vacancy on a four-coordinated site in the polar phase of HfO2 for Δμ(O) = −3 eV
functional: VASP (PBEsol, Makov-Payne)
thermal trap depth of the first electron: 1.94 eV
ionic relaxation energy for the first excess electron: 1.15 eV
optical trap depth of the first electron: 3.09 eV
E_binding: 0.000 eV